| compound | expt. | method | remark | result |
|---|---|---|---|---|
| Cu₂CdGeSe₄(001) with a Cd(10-10) overlayer | - | r2SCAN+rVV10 with HSE06 band edges | this method failed a lab check: a barrier's change between two metals on one substrate | Schottky barrier to the conduction band -0.04 eV; Schottky barrier to the valence band 0.87 eV |
| WP₂ on GaN(10-10) | - | r2SCAN with HSE06 band edges | this method failed its lab check | Schottky barrier to the conduction band 0.35 eV; Schottky barrier to the valence band 2.81 eV |
| rhombohedral LaAlO₃(11-20) with a Nb₃Au(110) overlayer | - | r2SCAN+rVV10 with HSE06 band edges | this method failed a lab check: a barrier's change between two metals on one substrate | Schottky barrier to the conduction band 0.98 eV; Schottky barrier to the valence band 4.26 eV |
| a-Dy₀.₉Zr₀.₁O₁.₅₅/GaN insulator-semiconductor interface | - | r2SCAN with hybrid band edges | a learned potential made the glass; this method failed a lab check: barrier for electrons; 4f levels left out | band offset CBM(insulator) − CBM(semiconductor) 1.118 eV |
| Os(0001) on La-ended La2SiO5(010) (X1 oxyorthosilicate structure) | - | r2SCAN+rVV10 with HSE06 band edges | - | Schottky barrier to the conduction band 2.59 eV |
| Zr₅Si₃ on Si(111), with As segregated at the interface | - | r2SCAN with HSE06 band edges | this method failed its lab check | Schottky barrier to the conduction band 0.43 eV; Schottky barrier to the valence band 0.68 eV |
| Pd₃Sn on Ge(110) | - | r2SCAN with HSE06 band edges | this method failed its lab check | Schottky barrier to the conduction band 0.51 eV; Schottky barrier to the valence band 0.14 eV |
| a-Ti₀.₆Si₀.₄O₁.₄₅N₀.₃₆/GaN insulator-semiconductor interface | - | r2SCAN with hybrid band edges | a learned potential made the glass; this method failed a lab check: barrier for electrons | band offset CBM(insulator) − CBM(semiconductor) 1.096 eV |
| P4/mmm CoPt(100) on R-3m KYS2(10-11) | - | r2SCAN+rVV10 with HSE06 band edges | this method failed a lab check: a barrier's change between two metals on one substrate | Schottky barrier to the conduction band 1.51 eV; Schottky barrier to the valence band 1.74 eV |
| a-In₀.₈La₀.₂O₁.₅/4H-SiC insulator-semiconductor interface | - | r2SCAN with hybrid band edges | a learned potential made the glass; this method failed a lab check: barrier for electrons | band offset CBM(insulator) − CBM(semiconductor) -2.093 eV |
| PdAs2 on SiGe(001) | - | r2SCAN with HSE06 band edges | this method failed its lab check | Schottky barrier to the conduction band 0.79 eV; Schottky barrier to the valence band 0.25 eV |
| VAu₂ on AlGaN₂(10-10) | - | r2SCAN with HSE06 band edges | this method failed its lab check | Schottky barrier to the conduction band 1.63 eV; Schottky barrier to the valence band 2.55 eV |
| Fm-3m TaC(100) on R-3m RbLaSe2(0001) | - | r2SCAN+rVV10 with HSE06 band edges | this method failed a lab check: a barrier's change between two metals on one substrate | Schottky barrier to the conduction band 2.70 eV; Schottky barrier to the valence band 0.17 eV |
| NiSi₂ on Si(001), with Se segregated at the interface | - | r2SCAN with HSE06 band edges | this method failed its lab check | Schottky barrier to the conduction band -0.05 eV; Schottky barrier to the valence band 1.17 eV |
| Mg₂V₂O₇(001) with a Gd₂BiO₂(103) overlayer | - | r2SCAN+rVV10 with HSE06 band edges | this method failed a lab check: a barrier's change between two metals on one substrate; 4f levels left out | Schottky barrier to the conduction band 0.39 eV; Schottky barrier to the valence band 3.83 eV |
| InGaO₃(0001) with a Co₂FeAl(111) overlayer | - | r2SCAN+rVV10 with HSE06 band edges | this method failed a lab check: a barrier's change between two metals on one substrate | Schottky barrier to the conduction band -0.10 eV; Schottky barrier to the valence band 3.40 eV |
| amorphous Ti0.6Sc0.4O1.8 on monolayer WS2 | - | r2SCAN with hybrid band edges | a learned potential made the glass; this method failed its lab check | band offset CBM(insulator) − CBM(semiconductor) 0.622 eV; band offset VBM(semiconductor) − VBM(insulator) 2.236 eV |
| SrSi on Si(001), with Bi segregated at the interface | - | r2SCAN with HSE06 band edges | this method failed its lab check | Schottky barrier to the conduction band 0.42 eV; Schottky barrier to the valence band 0.69 eV |
| Ni₃Sb on AlSb(001) | - | r2SCAN with HSE06 band edges | this method failed its lab check | Schottky barrier to the conduction band 0.92 eV; Schottky barrier to the valence band 0.65 eV |
| V3Pd on c-BN(110) | - | r2SCAN with HSE06 band edges | this method failed its lab check | Schottky barrier to the conduction band 3.26 eV; Schottky barrier to the valence band 2.52 eV |
| CdTe(110) with a Hf₃Te₂(001) overlayer | - | r2SCAN+rVV10 with HSE06 band edges | this method failed a lab check: a barrier's change between two metals on one substrate | Schottky barrier to the conduction band 0.05 eV; Schottky barrier to the valence band 1.24 eV |
| cubic C(100) with a NbAs(001) overlayer | - | r2SCAN+rVV10 with HSE06 band edges | this method failed a lab check: a barrier's change between two metals on one substrate | Schottky barrier to the conduction band 4.08 eV; Schottky barrier to the valence band 1.22 eV |
| Fd-3m LaPt2(110) on F-43m AlP(110) | - | r2SCAN+rVV10 with HSE06 band edges | this method failed a lab check: a barrier's change between two metals on one substrate | Schottky barrier to the conduction band 0.77 eV; Schottky barrier to the valence band 1.49 eV |
| CoSi on In₂AsP(001) | - | r2SCAN with HSE06 band edges | this method failed a lab check: a barrier's change between two contacts on one III–V crystal; this method failed a lab check: a barrier's change between two nitrides or other such compounds on Si or Ge | Schottky barrier to the conduction band 0.00 eV; Schottky barrier to the valence band 0.76 eV |
| RhSi on Si(110), with Ti segregated at the interface | - | r2SCAN with HSE06 band edges | this method failed its lab check | Schottky barrier to the conduction band 0.49 eV; Schottky barrier to the valence band 0.63 eV |
| Ga(010) contact to ML SnS | - | r2SCAN+rVV10 with HSE06 band edges | the sheet didn't stay whole; this method failed a lab check: a barrier's change between two contacts, against spectra | Schottky barrier to the conduction band 0.883 eV; Schottky barrier to the valence band 1.255 eV |
| Pt(111)/β-YF3-type YF₃(001) | - | r2SCAN+rVV10 with HSE06 band edges | - | Schottky barrier to the conduction band 5.59 eV |
| Au(111)/SiO₂(001) (α-cristobalite type) | Au on SiO2: Schottky barrier for electrons 4.1 eV (metal Fermi level to SiO2 conduction band edge, MOS structure) | r2SCAN+rVV10 with HSE06 band edges | - | Schottky barrier to the conduction band 3.84 eV |
| GaS(0001) with a TbZn(110) overlayer | - | r2SCAN+rVV10 with HSE06 band edges | this method failed a lab check: a barrier's change between two metals on one substrate; 4f levels left out | Schottky barrier to the conduction band 0.78 eV; Schottky barrier to the valence band 1.50 eV |
| a-Zr₀.₉Si₀.₁O₁.₇₁N₀.₁₉/ML WS₂ insulator-semiconductor interface | - | r2SCAN with hybrid band edges | a learned potential made the glass; this method failed its lab check | band offset CBM(insulator) − CBM(semiconductor) 1.427 eV; band offset VBM(semiconductor) − VBM(insulator) 1.63 eV |
| Ir₂Si on Si(111), with Ge segregated at the interface | - | r2SCAN with HSE06 band edges | this method failed its lab check | Schottky barrier to the conduction band 0.82 eV; Schottky barrier to the valence band 0.29 eV |
| Zr2Ga on Ga2AsSb(001) | - | r2SCAN with HSE06 band edges | this method failed its lab check | Schottky barrier to the conduction band -0.01 eV; Schottky barrier to the valence band 0.42 eV |